First-principles data

ZrO2 in Pca21, interstitial Cr; DD-RSH-CAM (remark: this charge state isn't settled); d_NN(Cr–O) at q = -1: 1.95 Å; d_NN(Cr–O) at q = -2: 1.98 Å